Simulation summary

Crystal & Space group & Case & Method & Direction-averaged hole mass mh (harmonic mean) [m_e] \\
\hline
BSe & R-3m & at 4 GPa & r²SCAN+D4 & 0.443 \\